DFT (PBE) gives LaCuSbO (1 0 1) in P4/nmm (t_film = 7.6 Å) a mean NN distance of 2.385 Å, a vertical distance between the film's topmost and bottommost nuclei of 6.295 Å and a minimum interatomic distance of 2.233 Å.
DFT (PBEsol) predicts that RbKPtCl6 in F-43m has a bulk modulus B of 15 GPa.
PBE0@PBE gives orthorhombic ZnSb (0 1 0) (t_film = 7.7 Å) an IP of 5.1 eV.
MACE-MPA-0 (machine-learned potential) gives the (11-20) surface of TaVN2 in P-6m2 (4.3 Å film) a γ_surf of 2.0 J/m².
SCAN gives an aluminum atom occupying a germanium lattice site (Al_{Ge}) in lanthanum palladium germanide LaPd2Ge2 in Fmmm (+1.6% biaxial strain in the (110) plane (indexed on the ordered cell), 10% Al doping) a density of electronic states g(E) within roughly 0.4 eV on either side of the Fermi level of 0.595 states/eV per atom.
DFT-LDA gives an antimony atom occupying a bismuth lattice site (Sb_{Bi}) in C15 KBi2 (1 out of 16) (remark: doubtful: the k-mesh, or the interpolation on it, may be too coarse) a density of electronic states g(E) within roughly 0.4 eV on either side of the Fermi level of 0.268 states/eV per atom.
WC gives the zinc copper rhodium oxide ZnCuRh4O8 in F-43m (remark: doubtful: it includes the strain energy of another functional's geometry) a formation enthalpy of -0.8 eV atom⁻¹.
DFT (PBE) gives Ca2Mg4AsN3 in Cm a mean atomic volume of 16 A^3/atom.
DFT (PBE) predicts that Mg8SiGe3 in Pm-3m has a bulk modulus B of 52 GPa.
DFT (r2SCAN) predicts that the magnesium scandium gallium oxide MgScGaO4 in Imma has an a of 5.995 Å, a b-axis lattice constant of 6.132 Å and a length of lattice vector c of 8.534 Å.
DFT (PBE) predicts that the tin lead magnesium selenide SnPb2Mg3Se6 in C2/m has a bulk modulus B of 54 GPa.
vdW-DF-C09 gives a neutral vacancy on the magnesium sublattice (V_{Mg}) in MgSiAs2 in R-3m (52-atom cell, μ_i = μ_i(pure element)) (remark: doubtful: it includes the strain energy of another functional's geometry) a formation energy E_f of 1.6 eV.
EAM (force field) predicts that a neutral copper interstitial (Cu_{i}) in Cu (27-atom cell, μ_i = μ_i(pure element)) has a formation energy E_f of 4.4 eV.
hybrid DFT (HSE06) predicts that an ultrathin sheet of BiSbTe3 in R3m (2-layer slab) (remark: doubtful) has an IP of 5.1 eV.
DFT (PBEsol) predicts that MnP-type NiGe (0 1 0) (t_film = 8.6 Å) has an E_vac − E_F of 4.8 eV.
DFT (r2SCAN) predicts that the (100) surface of tetragonal YOF in P4/nmm (3.8 Å film) has a γ_surf of 1.0 J/m².
revPBE gives HgZnSeTe (11-20) in R3m (t_film = 4.3 Å) (remark: doubtful: it includes the strain energy of another functional's geometry) a γ_surf of 0.1 J/m².
DFT (PBEsol) predicts that BaAlSiH (11-20) in P3m1 (t_film = 8.6 Å) has an IP of 3.7 eV.
PET-OMat-S (machine-learned potential) gives a neutral N interstitial in In4AlGaN6 in Cm (36-atom cell, from the pure elements) a formation energy E_f of 2.7 eV.
SCAN gives the (11-20) surface of Cd2SeTe in P3m1 (6.7 Å film) an IP of 5.8 eV.
PBE+D3(BJ) gives In4Ga2Al2Sb3As5 in Amm2 an energy relative to the composition-weighted average of In2GaAlSb4 and In2GaAlAs4 in their Pmm2 forms of 17.99 meV/atom.
PBE+D3(BJ) gives a neutral vacancy on the sulfur sublattice (V_{S}) in demicheleite-(Br) (BiSBr) (24-atom cell, μ_i = μ_i(pure element)) a formation energy E_f of 1.7 eV.
DFT (PBE) gives the (1 0 0) surface plane of Ba-Al compound BaAl4 in I4/mmm (t_film = 9.1 Å) a density of electronic states g(E) within roughly 0.2 eV on either side of the Fermi level of 0.490 states/eV per atom.
LAK predicts that the indium lithium oxide InLiO in P4/mmm (ε_biaxial = -1.5%, strain plane (001) in the ordered-cell basis) has a density of electronic states g(E) within roughly 0.4 eV on either side of the Fermi level of 0.126 states/eV per atom.
DFT (r2SCAN) gives a neutral germanium-on-tin antisite defect (Ge_{Sn}) in ordered Ge0.875Sn0.125 in Pmn21 (supercell of 32 atoms) a mean radial shift ⟨Δr⟩ of the defect's first neighbours (negative if inward) of -0.116 Å and a largest host-atom relaxation distance of 0.146 Å.
MACE-MPA-0 (machine-learned potential) predicts that the (11-20) surface of CrMoCN in P3m1 (7.0 Å film) has a γ_surf of 2.2 J/m².
DFT (PBE) predicts that a (100)-cut slab of Ta-Mo compound TaMo (~10 Å thick, outermost Ta replaced by Nb) has a mean NN distance of 2.697 Å, a thickness excluding van der Waals radii of 7.962 Å and a separation between a replacement atom and the closest atom in the rest of the thin film of 2.696 Å.
PW91 predicts that a neutral vacancy on the zirconium sublattice (V_{Zr}) in zirconium titanium niobium nitride ZrTiNbN3 in Imm2 (supercell of 30 atoms) has a density of electronic states g(E) within roughly 0.4 eV on either side of the Fermi level of 0.365 states/eV per atom.
DFT-LDA gives the (11-20) surface plane of tantalum molybdenum carbide TaMoC2 in P-6m2 (t_film = 8.8 Å) a density of electronic states g(E) within roughly 0.2 eV on either side of the Fermi level of 0.554 states/eV per atom.
DFT (r2SCAN) gives neutral interstitial oxygen (O_{i}) in MgCu2 Laves phase (supercell of 24 atoms) a largest host-atom relaxation distance of 0.205 Å.
DFT (PBEsol) gives a neutral Sn vacancy in SnGe2N4 in P21/m (28-atom cell) (remark: doubtful: the moment doesn't fit the electron count, so bands are partly filled on this k-mesh) a cell spin magnetic moment of 3.449 Bohr magnetons and a max. atomic spin moment m_s of 0.690 Bohr magnetons.
rev-vdW-DF2 predicts that an ultrathin sheet of Ge3SSeTe (remark: doubtful) has an E_vac − E_CBM of 5.7 eV.